First-principles data

MgAg$_{2}$TiSe$_{4}$ [I$\bar{4}$] by MACE-MPA-0 (machine-learned potential) -> B$_{0}$ 39 GPa
lanthanum yttrium oxide (LaYO$_{3}$) [P$\bar{6}$m2] by PBEsol -> B$_{0}$ 107 GPa
Mg$_{2}$Rh$_{5}$AlB$_{2}$ [P4/mbm] by HSE06 -> B$_{0}$ 202 GPa
Zr$_{8}$C$_{5}$N$_{3}$ [R$\bar{3}$m] by PBEsol -> B$_{0}$ 249 GPa
Ga2BN2As [Imm2] by PBEsol -> B$_{0}$ 160 GPa
Ti$_{3}$Au$_{3}$Zn$_{3}$Al$_{2}$Ga [P$\bar{1}$] by PET-OMAD-S (machine-learned potential) -> B$_{0}$ 124 GPa
Sc$_{3}$ZnAl$_{2}$ [P4/mmm] by SevenNet-l3i5 (machine-learned potential) (remark: doubtful: it relaxed to a cell whose proportions differ from the given one's by over 8%) -> B$_{0}$ 80 GPa
Mg$_{4}$IrCu [P4/mmm] by PET-OMat-S (machine-learned potential) -> B$_{0}$ 65 GPa
AgGaP$_{2}$Se$_{4}$S$_{2}$ [C2] by MACE-MPA-0+D3(BJ) (machine-learned potential) -> B$_{0}$ 30 GPa
WNi$_{4}$ [C2/m] by r2SCAN -> B$_{0}$ 220 GPa
TiNb2CN2 [I4/mmm] by PBEsol -> B$_{0}$ 296 GPa
GaB7In4P8As4 [Fmm2] by PET-OMat-S (machine-learned potential) -> B$_{0}$ 98 GPa
Sc$_{4}$HfRu [P4/mmm] by PET-OMAD-S (machine-learned potential) -> B$_{0}$ 66 GPa
Ba$_{6}$ZnHg$_{2}$In$_{3}$ [Immm] by r2SCAN -> B$_{0}$ 25 GPa
BeZn$_{2}$Se$_{3}$ [P3m1] by r2SCAN -> B$_{0}$ 69 GPa
Zr$_{4}$WZn$_{3}$ [P4/mmm] by MACE-MPA-0 (machine-learned potential) -> B$_{0}$ 116 GPa
La3NPBi [P21/m] by PET-OMat-S (machine-learned potential) -> B$_{0}$ 43 GPa
Sr$_{2}$ZnGeN [P2$_{1}$/m] by PBEsol -> B$_{0}$ 51 GPa
Ni$_{6}$CuAgAl$_{4}$ [I4/mmm] by r2SCAN -> B$_{0}$ 171 GPa
Mg$_{2}$Pb$_{3}$S$_{3}$Se$_{2}$ [R$\bar{3}$m] by PBEsol -> B$_{0}$ 63 GPa
half-Heusler LiMgBi [F-43m] by PET-OMAD-S (machine-learned potential) -> B$_{0}$ 31 GPa
CuHg$_{2}$AlS$_{4}$ [I$\bar{4}$] by r2SCAN -> B$_{0}$ 71 GPa
Ba2PdAu6Si [R-3m] by PBEsol -> B$_{0}$ 84 GPa
Ca$_{8}$PdAu$_{5}$Zn$_{2}$ [Fmm2] by MACE-MPA-0 (machine-learned potential) -> B$_{0}$ 41 GPa